First-principles data

Compound & Space group & System & Functional & Result \\
\hline
Ga3O4 & C2/m & temperature: 300 & r2SCAN & κL along c at 300 K (r2SCAN-BTE) 6.75 W m⁻¹ K⁻¹ \\
Pb3Lu2O6 (11-20) surface & R-3c & - & r2SCAN & E_surf 0.34 J/m² \\
Zn6Ge5SiAs12 & C2 & - & r2SCAN & B0 71 GPa \\
Al4Si3O12 (103) surface & I4_122 & - & r2SCAN & E_surf 1.25 J/m² \\
(CF4)(SF4) & Cmc2_1 & - & HSE06+D3 & mean atomic volume 16.4 Å3/atom \\
Ti2NbAlC2 & P63/mmc & (0001) surface & PBEsol & E_surf 2.13 J/m² \\
PtTe & R-3m & spin-orbit: if heavy & the bands' velocities (r²SCAN, with PBEsol's spin-orbit correction) & intraband plasma energy at the r2SCAN level 5.43 eV \\
ScZr2N3 & P-3m1 & - & linear response in r²SCAN & electron-phonon coupling constant 0.68 \\
CoNiSi4 & P4/mmm & - & PBEsol & computed bandgap 0.00 eV \\
Be3Al2SiS8 & P-4 & - & r2SCAN & density 2.40 g/cc; E_hull (compound itself excluded from the hull) 39 meV atom⁻¹; energy of cohesion 4.44 eV per atom \\
Sc3SiTe2 (01-12) surface & P-3m1 & - & r2SCAN & E_surf 0.59 J/m² \\
Pt2OS & P-4m2 & - & r2SCAN & B0 175 GPa \\